DFT results

gas-phase dissociative electron attachment e⁻ + TMDSO → CH3SiH(O)CH3⁻ + SiHMe2, parent molecule: 1,1,3,3-tetramethyldisiloxane by ωB97M-V//ωB97X-D3(BJ) (remark: not checked against measurements) → thermodynamic threshold energy at 0 K 2.80 eV
aqueous 1:1 reaction of [Ru(H2O)6]³⁺ with the H2P2O7²⁻ anion yielding [Ru(H2P2O7)(H2O)5]⁺ plus H2O, ligand, in any protonation state: pyrophosphate by ωB97M-V/SMD//B3LYP-D4 with 12 explicit outer waters (remark: this method missed its lab check; the method's mean absolute error on like measurements is 1.8 log units) → base-10 logarithm of the binding constant K at 25 °C 5.0, standard free energy of reaction (ΔG°_r, 25 °C) -28.3 kJ/mol